r2SCAN+rVV10 predicts that ordered Ge0.5Si0.5O2 [P3_121, #152] has a formation energy per atom of -2.42 eV per atom.
r2SCAN+rVV10 gives Sr2Ca3PbS6 [C2/m, #12] a formation energy per atom of -2.17 eV per atom.
HSE gives ilmenite-type ZnSnO3 a formation energy per atom of -1.57 eV per atom.
r2SCAN+D4 predicts that Ra4HgSb [Cmmm, #65] has a formation energy per atom of -0.57 eV per atom.